Simulation summary

With B3LYP-D4/C-PCM with no outer waters, we obtain for [CeCl2(OH)(H2O)5](aq) (dodecahedral, doublet) a length of the shortest Ce–Cl bond of 2.845 Å, a maximum Ce–Cl bond length of 3.020 Å, a Ce–OOH distance of 2.243 Å, a shortest bond distance between cerium and an aqua ligand of 2.618 Å and a longest Ce–OH2 bond length of 2.674 Å. With r²SCAN+rVV10, we obtain for the etch step *RuF4 + *F → RuF5(g) (the Ru is an adatom, and takes F from the terrace) on Ru(0001) with 4.0 F/nm² on the terrace (1.01 nm² supercell) (remark: not checked against measurements; its electronic state is in doubt) a transition-state energy relative to the initial state of the path of 0.68 eV and a reverse activation energy from the adsorbed products of 0.23 eV. With PBEsol, we obtain for the band of the antisymmetric deformation of SiH3 bonded to Si (mixed with the scissor of SiH2 bonded to C and Si; 2 modes per cell) at the reacting site after the step Si2H6(g) → Si2H5* + H* (at the two atoms of one dimer (bare Si and bare C)) on clean Si(001)-2×1 (2.4 nm² cell) (remark: not checked against measurements; the product may have lower forms; rough, from few k-points) an infrared intensity per cell, sum of the two in-plane polarizations of 98 km/mol. With ωB97M-V/SMD//B3LYP-D4, we obtain for the aqueous cleavage of the Si-H bond of SiF3-H by water (3 further explicit waters, in pure water, associative path) (remark: this method missed its lab check; no saddle was found, so a constrained structure stands in for it; in ωB97M-V/SMD it lies below a neighboring minimum, so is no barrier from that side) a ΔG‡(TS1) vs. separated reactants (Si–O formation, 25 °C) of 23.3 kJ/mol. With RPBE//PBE0-D3(BJ), we obtain for the gas-phase reaction SiH3OCH(CH2N(CH3)2)(CH3) → SiH3OCH(CH2NCH3)(CH3) + CH3 (remark: not checked against measurements) a molar reaction enthalpy at 298 K of 267.3 kJ/mol. Calculations on the oxygen–oxygen complex (O_C–O_C) in 4H-SiC (lowest-energy configuration for each charge state) with HSE06 (remark: not checked against measurements) yield a defect relaxation volume for q = 0 of 2.9 Å^3, a dE_f/dε for biaxial strain in the (001) plane, tension positive, q = 0 of -69 meV/%, a strain sensitivity of the defect formation energy under [100] uniaxial tensile stress, signed minimum over orientations (q = 0) of -148 meV/% and a dE_f/dε for uniaxial stress ∥ [100] (ε > 0 in tension, q = 0, max. over orientations) of 71 meV/%. Calculations on the reaction O-H* + (O)2MoF4* → (O)3MoF3* + HF (later ligand exchange; following O-H* + MoF6 → O-MoF5* + HF and then O-H* + O-MoF5* → (O)2MoF4* + HF; the grafted Mo is bonded to two O and one OH of the surface) on hydroxylated α-Al2O3 substrate, (0001) face, bridging OH site density 15.3 nm⁻² (1.37 nm² supercell) with RPBE//r²SCAN+rVV10 (remark: not checked against measurements) yield a net reaction energy to the desorbed, separated products of 0.32 eV, a reaction energy to separated products at the most favorable site found of -0.56 eV, a ΔE_rxn (adsorbed products, before desorption) of 0.17 eV and a desorption energy of the gaseous product of 0.15 eV. With ωB97M-V//ωB97X-D3(BJ), we obtain for the gas-phase dissociative ionization e⁻ + Ti(NH2)2(NMe2)2 → Ti(NH2)2(NMe2)⁺ + NMe2 + 2 e⁻ (remark: not checked against measurements) a reaction threshold energy from thermochemistry at 0 K of 9.26 eV.